First-principles data

rVV10 predicts that a two-dimensional structure of monoclinic Y<sub>2</sub>OBr<sub>2</sub> [C2/m, no. 12] (1 layer) has a work function φ of 4.46 eV.
GGA-PBEsol gives O substituting for F in CaF2 [Fm-3m] (3.12% O) a net magnetic moment of the simulation cell (spin only) of 1 μB and a maximum site-projected spin moment of 0.821 μB.
GGA-PBEsol gives orthorhombic Cs<sub>2</sub>Se (010) [Fdd2, no. 43] (9.6 Å film) a mean nearest-neighbour (NN) spacing of 3.476 Å, a slab thickness between the outermost nuclei of 7.449 Å and a shortest interatomic distance of 3.471 Å.
PET-OMat-S (machine-learned potential) gives Fe substituting for Cu (site 4 of 5) in CoCu7 [P2/m] (1 in 28) a substitution energy E<sub>sub</sub> of 0.18 eV.
GGA-PBEsol gives tetragonal Hf<sub>2</sub>ZnIn [P4/mmm, no. 123] a D(E) averaged from about 0.2 eV below to about 0.2 eV above E<sub>F</sub> of 0.837 states/eV per atom, a polycrystalline shear modulus in the Voigt-Reuss-Hill approximation of 50.55 GPa, a Hill Young's modulus E<sub>H</sub> of 132.2 GPa, a c<sub>11</sub> of 164.8 GPa, a c<sub>12</sub> of 87.56 GPa and a c<sub>13</sub> of 93.14 GPa.
r2SCAN+rVV10 predicts that W substituting for Sb in tetradymite-type Sb2SeTe2 [R-3m] (1 in 14) has a net magnetic moment of the simulation cell (spin only) of 3 μB and a maximum site-projected spin moment of 1.854 μB.
r²SCAN predicts that thallium on the gallium site (Tl<sub>Ga</sub>) in tetragonal MgGa<sub>2</sub>SnAs<sub>4</sub> [I-42m, no. 121] (1 in 8) has a substitution energy E<sub>sub</sub> of 1.04 eV.
r²SCAN gives a neutral titanium vacancy defect (Vac<sub>Ti</sub>) (next to 12 Ti) in cubic Ti<sub>7</sub>Al [Fm-3m, no. 225] (32-atom cell, Al-rich) a defect formation energy of 1.78 eV.